- Au_3 cluster on monolayer MoTe2, most stable of the structures adsorbed flat: r2SCAN+rVV10 (remark: the flat form may be barely stable, or a saddle) minimum Au-Au interatomic distance in the cluster 2.62 angstrom, minimum distance to surface Te atoms 2.61 angstrom, net Bader charge of the cluster -0.38 e, net spin magnetization of the cluster by Hirshfeld partitioning 0.5 μB, metal–support adhesion energy of the whole cluster, with the free cluster held in its adsorbed shape (positive if bound) 1.96 eV
- Au_5 cluster on TiN(111) with F at 100% of the next-layer N sites, most stable of the structures adsorbed flat: r2SCAN+rVV10 (remark: an idealized termination) minimum Au-Au interatomic distance in the cluster 2.58 angstrom, minimum distance to surface F atoms 3.24 angstrom, net Bader charge of the cluster -0.13 e, net spin magnetization of the cluster by Hirshfeld partitioning 0.7 μB, metal–support adhesion energy of the whole cluster, with the free cluster held in its adsorbed shape (positive if bound) 0.98 eV